Calculated properties

Formula	System	Theory	Remark	Result
bare monoclinic HfO2(-111)	surface O atom (bonded to Hf, and to C of the adsorbate; 0.5 Å above the adsorbate-free surface's top heavy atom) beside reacted CF2 (split into CF (on Hf and O) and F (on Hf)), coverage 0.76 per nm²	HSE06 ΔSCF on r2SCAN+rVV10 geometries	its lab check passed, but had no case like this; other products may be lower	O 1s BE (vs. E$_{vac}$ of the adsorbate-free surface, one-point calibration to experiment) 538.01 eV; E$_B$(O 1s) − E$_B$(substrate O 1s) 2.53 eV
Al$_2$O$_3$(1$\bar{1}$02) (α phase, clean surface)	O atom (in C5H7O2; bonded to C, and to Al of the surface; accepting an H bond from O; one of 2 alike) of reacted acetylacetone (enol) (split into C5H7O2 (on Al) and H (on O)), surface concentration Γ = 0.82 nm⁻²	r2SCAN ΔSCF on r2SCAN+rVV10 geometries	other products may be lower	O 1s BE (vs. E$_{vac}$ of the adsorbate-free surface, one-point calibration to experiment) 536.99 eV; E$_B$(O 1s) − E$_B$(substrate O 1s) 0.97 eV; initial-state contribution to the O 1s core-level shift relative to the substrate peak 0.76 eV; relaxation contribution to the O 1s chemical shift with respect to the substrate peak 0.21 eV
α-cristobalite SiO$_2$ (101) with silanol number α$_{OH}$ = 4.9 nm⁻² (single silanols)	surface O atom (bonded to Si, and to Sb of the adsorbate; 0.4 Å below the adsorbate-free surface's top heavy atom) beside the adsorbed product of the step O-Sb(OEt)2* + H → O-Sb(OEt)(OCHMe)* + H2 (earlier: Sb(OEt)3 binds at O-H and loses OEt as EtOH), surface concentration Γ = 0.61 nm⁻²	r2SCAN ΔSCF on r2SCAN+rVV10 geometries	its lab check passed, but had no case like this; the product may have lower forms; less sure, as electrons probably drifted into a level that the hole pulls down	O 1s BE (vs. E$_{vac}$ of the adsorbate-free surface, one-point calibration to experiment) 537.02 eV; E$_B$(O 1s) − E$_B$(substrate O 1s) -0.95 eV; relaxation contribution to the O 1s chemical shift with respect to the substrate peak -0.65 eV
(0001) face of wurtzite-structure ZnO after hydroxylation, carrying 5.6 OH bridges per nm²	O atom (in CHO; bonded to C, and to Zn of the surface) of reacted HCOOH (split into OH (on Zn) and CHO (on O and Zn)), surface concentration Γ = 0.92 nm⁻²	r2SCAN ΔSCF on r2SCAN+rVV10 geometries	the slab has an unscreened polarization field; the slab's own field lowers the top's lines by roughly 0.2 eV against the substrate's; other products may be lower	O 1s BE (vs. E$_{vac}$ of the adsorbate-free surface, one-point calibration to experiment) 535.53 eV; E$_B$(O 1s) − E$_B$(substrate O 1s) 2.25 eV; initial-state contribution to the O 1s core-level shift relative to the substrate peak 0.93 eV